With LDA, we obtain for a neutral N-site vacancy (VN) (site 6 of 8) in Al3 Ga1 In4 N8 (Cm) (32-atom cell, from the pure elements) (remark: doubtful: it includes the strain energy of another functional's geometry) a defect formation enthalpy ΔHf of 2.16 eV.
Calculations on neutral Ti on the Au site (TiAu) (site 2 of 5) in Au9 Ti1 (C2/m) (30-atom cell, Au-rich) with r²SCAN+SOC (remark: doubtful: it includes the strain energy of another functional's geometry) yield a defect formation enthalpy ΔHf of 0.02 eV.
With r²SCAN+D3(BJ), we obtain for a neutral S vacancy (site 5 of 5) in Hf2Zr2TaS10 (P-3m1) (45-atom cell, from the pure elements) a defect formation enthalpy ΔHf of 4.55 eV.
Calculations on a neutral Pd-site vacancy (VPd) (site 5 of 5) in Cr1 Pd14 Te1 (P4/mmm) (32-atom cell, from the pure elements) with GGA-PBEsol yield a defect formation enthalpy ΔHf of 1.26 eV.
With LDA, we obtain for neutral Ge on the As site (GeAs) in As1 Ge1 La4 S2 (P2/m) (32-atom cell, from the pure elements) (remark: doubtful: it includes the strain energy of another functional's geometry) a defect formation enthalpy ΔHf of 1.69 eV.
With mBEEF, we obtain for a neutral B-site vacancy (VB) (site 3 of 4) in As1 B4 P3 (P3m1) (32-atom cell, from the pure elements) a defect formation enthalpy ΔHf of 2.63 eV.
Calculations on neutral Ta on the Se site (TaSe) in Nb4 S2 Se2 Ta1 (C2/m) (27-atom cell, from the pure elements) with r²SCAN+SOC (remark: doubtful: it includes the strain energy of another functional's geometry) yield a defect formation enthalpy ΔHf of 4.02 eV.
With GGA-PBEsol, we obtain for a neutral Mo-on-Pt antisite (site 3 of 5) in MoFePt14 (P4/mmm) (32-atom cell, from the pure elements) a defect formation enthalpy ΔHf of -1.04 eV.
With PET-OMat-S (machine-learned potential), we obtain for a neutral Te-site vacancy (VTe) (site 1 of 7) in Mo3 S1 Te7 W1 (Cm) (24-atom cell, from the pure elements) (remark: doubtful: it includes the strain energy of another functional's geometry) a defect formation enthalpy ΔHf of 2.58 eV.
Calculations on a neutral Sr-site vacancy (VSr) (site 1 of 2) in Ga2 O9 Sr3 Ta1 (P-3m1) (30-atom cell, from the pure elements) with GGA-PBEsol yield a defect formation enthalpy ΔHf of 9.23 eV.
Calculations on a neutral Ag-site vacancy (VAg) (site 6 of 7) in Ag14 Ga1 Sn1 (Amm2) (32-atom cell, from the pure elements) with SOGGA (remark: doubtful: it includes the strain energy of another functional's geometry) yield a defect formation enthalpy ΔHf of 0.82 eV.
Calculations on a neutral P interstitial in LaMnRuP2 (I-4m2) (25-atom cell, from the pure elements) with r²SCAN yield a defect formation enthalpy ΔHf of 1.81 eV.
Calculations on a neutral N-on-C antisite in Hf3C2N (P-3m1) (54-atom cell, from the pure elements) with PET-MAD-S 1.6 (machine-learned potential) yield a defect formation enthalpy ΔHf of -1.66 eV.
With r²SCAN, we obtain for a neutral O-site vacancy (VO) (site 1 of 3) in alpha-BaZrP₂O₈ (C2/m) (36-atom cell, from the pure elements) a defect formation enthalpy ΔHf of 4.97 eV.
Calculations on a neutral Co-site vacancy (VCo) in Al1 Co2 Ge2 (P-3m1) (30-atom cell, from the pure elements) with r²SCAN (remark: doubtful: it includes the strain energy of another functional's geometry) yield a defect formation enthalpy ΔHf of 0.61 eV.
With GGA-PBEsol, we obtain for the neutral C self-interstitial (Cᵢ) in C2 Ge1 Si3 (P-4m2) (48-atom cell, from the pure elements) (remark: doubtful) a defect formation enthalpy ΔHf of 2.41 eV.
Calculations on a neutral Y-site vacancy (VY) (3-fold site) in As1 Ni2 Y5 (Fmmm) (32-atom cell, from the pure elements) with HSE06 (remark: doubtful: it includes the strain energy of another functional's geometry) yield a defect formation enthalpy ΔHf of 1.32 eV.
With r²SCAN-L, we obtain for a neutral Se-site vacancy (VSe) (site 2 of 3) in Ba1 Se3 (Pc) (32-atom cell, Se-rich) (remark: doubtful: it includes the strain energy of another functional's geometry) a defect formation enthalpy ΔHf of 0.49 eV.
With r²SCAN, we obtain for neutral vanadium on the Sb site (next to 10 Ti) in Sb5 Ti10 V1 (C2) (32-atom cell, from the pure elements) a defect formation enthalpy ΔHf of 2.34 eV.
With r²SCAN, we obtain for neutral Ni on the Ta site (NiTa) (site 2 of 2) in Ni1 S6 Ta3 (P6₃22) (40-atom cell, from the pure elements) a defect formation enthalpy ΔHf of 4.00 eV.
Calculations on a neutral P-site vacancy (VP) (next to 3 Al and 1 Ga) in Al3 As2 Ga1 P2 (R3m) (32-atom cell, from the pure elements) with r²SCAN yield a defect formation enthalpy ΔHf of 4.42 eV.
Calculations on a neutral Br-site vacancy (VBr) in Au1 Br4 Cl2 Cs2 Cu1 (I4/mmm) (30-atom cell, from the pure elements) with GGA-PBEsol yield a defect formation enthalpy ΔHf of 1.37 eV.
Calculations on a neutral Ga-site vacancy (VGa) (site 5 of 6) in As1 Ga6 In2 Sb7 (Cm) (48-atom cell, from the pure elements) with r²SCAN yield a defect formation enthalpy ΔHf of 2.78 eV.
Calculations on a neutral Al vacancy (next to 2 As and 2 Sb) in In2Al2AsSb3 (P1) (32-atom cell, from the pure elements) with r²SCAN yield a defect formation enthalpy ΔHf of 3.16 eV.
With HSE06, we obtain for a neutral Si vacancy (10-fold site) in HfTiV8Si6 (C2) (32-atom cell, from the pure elements) (remark: doubtful: it includes the strain energy of another functional's geometry) a defect formation enthalpy ΔHf of 3.35 eV.
With r²SCAN, we obtain for neutral Pt on the Pd site (PtPd) (site 3 of 4) in Nb2 Pd9 Pt1 (P4/mmm) (24-atom cell, from the pure elements) a defect formation enthalpy ΔHf of -0.40 eV.
With r²SCAN, we obtain for a neutral Sc-site vacancy (VSc) (site 1 of 2) in In3 N6 Sc2 Y1 (Cm) (24-atom cell, from the pure elements) a defect formation enthalpy ΔHf of 9.46 eV.
With r²SCAN, we obtain for neutral Pt on the S site (PtS) (next to 3 Nb) in Nb2 Pt1 S4 Se2 (C2/m) (27-atom cell, from the pure elements) (remark: doubtful: it includes the strain energy of another functional's geometry) a defect formation enthalpy ΔHf of 1.75 eV.
With r²SCAN, we obtain for a neutral Sb-site vacancy (VSb) (site 1 of 3) in As4 Ga6 In1 Sb3 (P1) (28-atom cell, from the pure elements) a defect formation enthalpy ΔHf of 2.82 eV.
With GGA-PBEsol, we obtain for a neutral Ge-site vacancy (VGe) in Al3 Cu1 Ge2 Zr3 (P-62m) (27-atom cell, from the pure elements) a defect formation enthalpy ΔHf of 3.00 eV.
With GGA-PBEsol, we obtain for a neutral Se-site vacancy (VSe) (5-fold site) in B1 Hf3 Se3 (P2₁/m) (28-atom cell, from the pure elements) a defect formation enthalpy ΔHf of 3.75 eV.
Calculations on neutral Fe on the Co site (FeCo) (next to 6 Co, 6 Fe and 2 Ga) in Co6 Fe5 Ga1 (Immm) (24-atom cell, from the pure elements) with r²SCAN+rVV10 (remark: doubtful: it includes the strain energy of another functional's geometry) yield a defect formation enthalpy ΔHf of 0.48 eV.